DFT results

Task: estimate the r2SCAN+rVV10 result for the Ta_W defect in freestanding single-layer 2H-WS2 at −2% biaxial strain.
Answer: lowest-energy charge state for a mid-gap Fermi level -1 e

Q: What does rev-vdW-DF2 give for an adsorbed Au atom on free-standing monolayer 2H-WSe2 under 2% biaxial compressive strain?
A: The lowest-energy charge state for a mid-gap Fermi level is 0.00 e.